Crystal	Space group	Theory	Result
Cs3 La1 Tb2 Te6	C2/m	r2SCAN+rVV10 shifted to the HSE06 gap	n(589 nm, E ⊥ ab) 2.60; refractive index n along [010] at λ = 589 nm 2.81; real part of the refractive index for E ∥ a at 589 nm 2.81
B1 F3 Na2 O4 S1	P1̄	r2SCAN	calculated direct band gap 6.89 eV